Calculated properties

[RPBE ΔSCF on r2SCAN+rVV10 geometries] bare RuAl (110) substrate, C atom (bonded to H and 2 C, and to Ru of the surface; one of 3 alike) of intact adsorbed pyridine, adsorbed at an areal density of 1.00/nm² (remark: not checked against measurements): core-level C 1s binding-energy shift (relative to C bonded to H and 2 C in gaseous pyridine, a mean over 3 such atoms, after adding the adsorbate-free surface's work function) = -1.95 eV
[HSE06 ΔSCF on r2SCAN+rVV10 geometries] clean β-Si3N4(0001) surface, C atom (in C5H5; bonded to H and 2 C, and to Si of the surface) of reacted MgCp2 (split into C5H5Mg (on N and Si) and C5H5 (on Si)), adsorbed at an areal density of 0.67/nm² (remark: not checked against measurements; the surface is metastable, as it has a lower form; other products may be lower): shift in carbon 1s binding energy from that of carbon bonded to H, 2 C and Mg in gaseous bis(cyclopentadienyl)magnesium = -0.45 eV
[PBEsol ΔSCF on r2SCAN+rVV10 geometries] OH-terminated α-cristobalite SiO2(101) bearing 4.9 single Si–OH groups per square nanometer, C atom (in C6H21HfN3O4Ta; bonded to 3 H and N; one of 6 alike) of the adsorbed product of the step Ta-O-H* + Hf(NMe2)4 → Ta-O-Hf(NMe2)3* + HNMe2 (earlier: TaCl5 binds at O-H and loses Cl as HCl, then H2O replaces the grafted group's Cl with OH, releasing HCl (four times)), adsorbed at an areal density of 0.61/nm² (remark: not checked against measurements; the product may have lower forms): C 1s core-level shift (CLS) vs. C bonded to 3 H and N in gas-phase TDMAH, averaged over 8 such atoms = -0.37 eV
[PBEsol ΔSCF on r2SCAN+rVV10 geometries] hydroxylated alpha-phase Al2O3 (0001) with 15.3 × 10¹⁴ bridging OH groups per cm², C atom (in C6H14AlO2; bonded to 3 H and C; one of 4 alike) of the adsorbed product of the step O-H* + Al(OiPr)3 → O-Al(OiPr)2* + iPrOH, adsorbed at an areal density of 0.73/nm² (remark: not checked against measurements; the product may have lower forms): core-level C 1s binding-energy shift (relative to C bonded to 3 H and C in gaseous Al(OiPr)3) = -1.48 eV
[r2SCAN ΔSCF on r2SCAN+rVV10 geometries] Ru(0001), with a quarter layer of O in hcp hollows (2×2), C atom (in a molecule with no bond to the surface; bonded to 3 H and C) of intact adsorbed SiMe3(OEt), coverage 0.99 per nm² (remark: not checked against measurements): core-level C 1s binding-energy shift (relative to C bonded to 3 H and C in gaseous SiMe3(OEt), after adding the adsorbate-free surface's work function) = -0.91 eV, initial-state part of the C 1s shift (relative to C bonded to 3 H and C in gaseous SiMe3(OEt), after adding the adsorbate-free surface's work function) = 1.60 eV, final-state (screening) part of the C 1s shift (relative to C bonded to 3 H and C in gaseous SiMe3(OEt), after adding the adsorbate-free surface's work function) = -2.51 eV
[r2SCAN ΔSCF on r2SCAN+rVV10 geometries] Si0.5Ge0.5(100) surface with OH bound to the Si atom and H to the Ge atom of each dimer, on alternating sides of the row, C atom (in C5H13AlO; bonded to H, O and 2 C) of reacted AlMe2(OiPr) (turned into C5H14AlO2 (with OH from the slab, on Si)), adsorbed at an areal density of 0.82/nm² (remark: not checked against measurements; one random arrangement of the alloy; other products may be lower; less sure, as electrons probably drifted into a level that the hole pulls down): C 1s CLS (zero at C attached to H, O and 2 C in gas-phase Me2AlOiPr) = -0.87 eV, final-state (screening) contribution to the C 1s core-level binding-energy shift relative to C bonded to H, O and 2 C in gaseous AlMe2(OiPr) = -1.69 eV
[RPBE ΔSCF on r2SCAN+rVV10 geometries] adsorbate-free Mo (110) facet, C atom (bonded to 2 H and 2 C; one of 2 alike) of intact adsorbed BuSH, adsorbed at an areal density of 0.89/nm² (remark: not checked against measurements; at best metastable, as a reacted form is lower; the hole is probably overscreened in this small cell; a charge-transfer final state, so the main line may lie higher): core-level C 1s binding-energy shift (relative to C bonded to 2 H and 2 C in gaseous BuSH, the lower in binding energy of 2 such, after adding the adsorbate-free surface's work function) = -0.98 eV
[r2SCAN ΔSCF on r2SCAN+rVV10 geometries] monoclinic HfO2(-111) hydroxylated to 2.3 bridged and 2.3 terminal OH groups/nm², C atom (bonded to O and S, and to O of the surface) of intact adsorbed COS, adsorbed at an areal density of 0.76/nm² (remark: not checked against measurements; at best metastable, as a reacted form is lower; less sure, as electrons probably drifted into a level that the hole pulls down): BE(C 1s) − BE(C 1s of C bonded to O and S in gaseous COS) = -1.57 eV, final-state screening contribution to the C 1s XPS shift with respect to C bonded to O and S in gas-phase COS = -2.12 eV
[HSE06 ΔSCF on r2SCAN+rVV10 geometries] OH- and H-passivated Ge(100)-2×1 (one of each per dimer, OH lining one side of the row and H the other), C atom (in C2H5Zn; bonded to 3 H and C) of reacted ZnEt2 (split into C2H6OZn (with OH from the slab, on O) and C2H5 (on Ge)), adsorbed at an areal density of 0.78/nm² (remark: not checked against measurements; other products may be lower): ΔEB(C 1s) versus C bonded to 3 H and C in ZnEt2 vapour = -1.31 eV
[r2SCAN ΔSCF on r2SCAN+rVV10 geometries] bare Cu(111), C atom (bonded to 2 H and 2 C; one of 2 alike) of intact adsorbed tricarbonyl(1,3-cyclohexadiene)ruthenium, coverage 1.14 per nm² (remark: not checked against measurements; partly dissociated, with a bond stretched by over 18%; at best metastable, as a reacted form is lower; a charge-transfer final state, so the main line may lie higher): core-level C 1s binding-energy shift (relative to C bonded to 2 H and 2 C in gaseous Ru(chd)(CO)3, after adding the adsorbate-free surface's work function) = -0.91 eV, final-state (screening) part of the C 1s shift (relative to C bonded to 2 H and 2 C in gaseous Ru(chd)(CO)3, after adding the adsorbate-free surface's work function) = -1.71 eV
[r2SCAN ΔSCF on r2SCAN+rVV10 geometries] bare Co(0001), C atom (bonded to H, O and C, and to Co of the surface) of intact adsorbed butanal, coverage 1.19 per nm² (remark: not checked against measurements): core-level C 1s binding-energy shift (relative to C bonded to H, O and C in gaseous butanal, after adding the adsorbate-free surface's work function) = -4.01 eV, initial-state part of the C 1s shift (relative to C bonded to H, O and C in gaseous butanal, after adding the adsorbate-free surface's work function) = 0.52 eV, final-state (screening) part of the C 1s shift (relative to C bonded to H, O and C in gaseous butanal, after adding the adsorbate-free surface's work function) = -4.53 eV
[r2SCAN ΔSCF on r2SCAN+rVV10 geometries] clean β-Ga2O3(010) surface, C atom (in C2H5; bonded to 3 H and C) of reacted AlEt3 (split into C4H10Al (on Ga and O) and C2H5 (on Ga)), adsorbed at an areal density of 0.73/nm² (remark: not checked against measurements; the surface is metastable, as it has a lower form; other products may be lower): C 1s CLS (zero at C attached to 3 H and C in gas-phase AlEt3) = 0.08 eV, initial-state contribution to the C 1s core-level shift relative to C bonded to 3 H and C in gaseous AlEt3 = 1.45 eV, final-state component of the C 1s core-level shift (CLS) vs. C bonded to 3 H and C in gas-phase triethylaluminum = -1.37 eV